Q: What does BEEF-vdW give for Ga7Y3 (Cmmm, #65) (remark: doubtful: it includes the strain energy of another functional's geometry)?
A: The formation enthalpy is -0.53 eV atom⁻¹.

Task: estimate the hybrid DFT (HSE06) result for Y5Se7 (C2/m) (on the lattice of Y5S7).
Answer: calculated band gap 0.00 eV

Task: estimate the HSE12 result for SiW (P213, #198).
Answer: electronic DOS in a window of about ±0.2 eV centered on the Fermi energy 0.353 states/eV per atom

Task: estimate the DD-r²SCANH result for O4ScY (Cm, #8) (biaxially strained by +1% in the (001) plane).
Answer: calculated direct gap Eg,dir 6.303 eV

Task: estimate the WC result for BrI2PbTl (Pmmm, #47) (at 2 GPa).
Answer: calculated direct gap Eg,dir 1.195 eV

Q: What does DFT (LDA) give for In2Pt (I4/mcm, #140)?
A: The calculated band gap is 0.00 eV.

Q: What does PET-OMat-S (machine-learned potential) give for FeCoPd (Pnma)?
A: The bulk modulus K is 129 GPa.

Q: What does SevenNet-0 (machine-learned potential) give for Co2Cu5Ni5 (C2/m, #12)?
A: The bulk modulus K is 181 GPa.

Task: estimate the DFT (r2SCAN) result for La2Sb (I4/mmm) (+1.2% biaxial strain in the (001) plane).
Answer: electronic DOS in a window of about ±0.2 eV centered on the Fermi energy 1.274 states/eV per atom, energy relative to the unstrained structure 2.927 meV atom⁻¹ and average in-plane stress (tensile positive) 1.171 GPa

Q: What does TPSS give for AuIn2Ni3 (P6/mmm, #191) (biaxially strained by -0.8% in the (0001) plane)?
A: The electronic DOS in a window of about ±0.2 eV centered on the Fermi energy is 0.798 states/eV per atom, the energy relative to the unstrained structure is 2.111 meV atom⁻¹ and the average in-plane stress (tensile positive) is -2.213 GPa.

Task: estimate the DFT-PBEsol result for PbGe2Si5 (Pmm2) (at 8 GPa).
Answer: atomic volume 20.7 Å³ per atom

Task: estimate the DFT-PBEsol result for Ge3Pt2Se5 (R-3m, #166) (at 12 GPa) (remark: doubtful).
Answer: electronic DOS in a window of about ±0.2 eV centered on the Fermi energy 0.393 states/eV per atom

Q: What does PET-OMAD-S (machine-learned potential) give for Cu2HgSnSTe3 (Cm) (+1% uniaxial strain along [010])?
A: The atomic volume is 27.2 Å³ per atom.

Task: estimate the MS2 result for HfNO2Y (I212121, #24).
Answer: directional harmonic mean hole mass ⟨1/mh*⟩⁻¹ 0.997 m₀

Task: estimate the DFT (r2SCAN) result for elpasolite Cl6Cs2NaSm.
Answer: atomic volume 31.7 Å³ per atom

Q: What does PET-OMat-S (machine-learned potential) give for Se4Ti3 (C2/m, #12) (under uniaxial strain of +1.5% in the [001] direction)?
A: The energy relative to the unstrained structure is 0.926 meV atom⁻¹ and the stress along the uniaxial loading direction (positive for tension) is 0.978 GPa.

Task: estimate the N12 result for GeOs4P3Sr2 (Amm2, #38) (at 3 GPa).
Answer: electronic DOS in a window of about ±0.2 eV centered on the Fermi energy 0.374 states/eV per atom

Task: estimate the SevenNet-l3i5 (machine-learned potential) result for Ni7Si (Fm-3m, #225) (remark: without LO-TO splitting).
Answer: maximum zone-center phonon frequency (no LO-TO splitting) 310 1/cm

Q: What does DFT (LDA) give for GaLaN8Sc6 (C2/m, #12) (remark: doubtful: it includes the strain energy of another functional's geometry)?
A: The formation enthalpy is -1.88 eV atom⁻¹.

Q: What does v2-sregTM give for Co7Mo3TaW2 (R3m, #160)?
A: The calculated band gap is 0.00 eV.

Task: estimate the DFT-PBEsol result for HfZr2NiSi4 (Pm).
Answer: atomic volume 16.1 Å³ per atom

Q: What does MACE-MPA-0 (machine-learned potential) give for AlSeTe3YZn (P1, #1)?
A: The formation enthalpy is -0.80 eV atom⁻¹.

Q: What does PBE0-1/3 give for Ga2Al3NAs4 (R3m)?
A: The calculated band gap is 1.30 eV.

Task: estimate the PET-OMat-S (machine-learned potential) result for FeMnNi6 (P4/mmm, #123).
Answer: bulk modulus K 170 GPa